Calculated properties

Compound; Space group; Method; Young's modulus E from the HSE06 hybrid functional [GPa]; Elastic shear modulus [GPa]; HSE06 bulk modulus [GPa]; Poisson ratio of the polycrystal
hexagonal Na2Te2 (sodium ditelluride); P6_3/mmc, #194; HSE06; 22; 8.4; 19; 0.305
orthorhombic distrontium germanide; Pnma, #62; HSE06; 44; 17.8; 29; 0.246